DFT results

crystal	space group	functional	remark	CBM effective mass [m_0]
NaLi2LaP2	P-3m1	LDA	-	0.39
Al1 B2 Lu1 O6	R-3	r²SCAN	-	1.35
Cd2 Mg1 Se1 Te2	C2	GGA-PBEsol	-	0.06
Au1 Cl1 Li2	Fm-3m	r²SCAN	-	0.26
Hg3 Pb1 S4	P-43m	MS1	-	0.50
CdZn7S5Se3	P3m1	r²SCAN	-	0.17
B2CS	I-42d	r²SCAN	-	0.35
F1 Gd1 Se1	P4/nmm	r²SCAN+SOC	-	0.37
Au1 I4 K5	C2/m	r²SCAN	-	0.94
Cd2 Hg1 Mg2 Te5	Imm2	LDA	-	0.07
Br5 Rb2 S1 Ta1	I4mm	r²SCAN	doubtful	1.34
KBaBO3	C2/m	r²SCAN	-	0.62
Rh4 S1 Sc4 Te3	P-43m	r²SCAN+D3(BJ)-ATM	-	0.19
Cd1 Mg1 S3 Zn1	P3m1	r²SCAN	-	0.21
Pb2ScTaO6	P4/mmm	GGA-PBEsol	doubtful	0.44
CsAg2RhF6	R-3	MS2	-	0.54
Ag1 In3 La2 S8	Imm2	MVS	-	0.21
Cd3 Mg2 S4 Se1	Imm2	r²SCAN	-	0.21
Al1 Ga2 P1 Sb2	I-4m2	GGA-PBEsol	-	0.19
Al2 Ga1 In1 Sb4	Cm	AM05	-	0.03
Mg5Se2Te3	I-4m2	HISS	-	0.22
Br3 Cl1 H2 Sc2	P3m1	r²SCAN+D3(BJ)	doubtful	1.98
Sc3In3BN7	R3m	LDA	-	0.34
KCuS	Cmcm	GGA-PBEsol	-	0.51